Crystal	Space group	Theory	Result	measured
Mn2O3	Pbca, no. 61	r²SCAN+U	energy above the ground-state hull 0.0 meV/atom; crystallographic density Dx 4.94 g/cm3	density = 4.89 g/cm³ (α, 298 K)
CsKSnTeSe2	P-1, no. 2	r²SCAN+rVV10	energy above the ground-state hull 20 meV/atom; cohesive energy of the solid 3.17 eV per atom; crystallographic density Dx 4.17 g/cm3; E_form (SOC) -0.988 eV per atom	-